First-principles data

With r2SCAN+rVV10, we obtain for a supported Co4 cluster on SiO2(101) in the α-cristobalite phase (NH2 density 4.9 nm⁻²) (lowest-energy 2D structure, lying flat) (remark: may include a change of the surface itself; the surface is metastable, as it has a lower form; the flat form isn't level) a minimum Co–Co distance within the cluster of 2.15 Å, a nearest-neighbor distance to a surface N atom of 1.94 Å, a Q_Bader of the cluster of 0.24 e, a net spin magnetisation of the cluster by Hirshfeld partitioning of 6.2 Bohr magnetons and a cluster/support interaction energy with the isolated cluster kept at its adsorbed geometry (positive for attraction) of 2.06 eV.
With r2SCAN+rVV10, we obtain for Co_5 supported on adsorbate-free hexagonal-phase La2O3(0001) (most stable structure that is 3D or stands on the surface) a minimum Co–Co distance within the cluster of 2.23 Å, a nearest-neighbor distance to a surface O atom of 1.86 Å, a Q_Bader of the cluster of 0.31 e, a net spin magnetisation of the cluster by Hirshfeld partitioning of 9.2 Bohr magnetons and a cluster/support interaction energy with the isolated cluster kept at its adsorbed geometry (positive for attraction) of 5.38 eV.
Calculations on Co_4 on a bare (110)-oriented rutile TiO2 substrate (most stable structure that is 3D or stands on the surface) with r2SCAN+rVV10 (remark: depends on the slab's thickness) yield a minimum Co–Co distance within the cluster of 2.26 Å, a nearest-neighbor distance to a surface O atom of 1.95 Å, a Q_Bader of the cluster of 1.44 e, a net spin magnetisation of the cluster by Hirshfeld partitioning of 7.5 Bohr magnetons and a cluster/support interaction energy with the isolated cluster kept at its adsorbed geometry (positive for attraction) of 5.83 eV.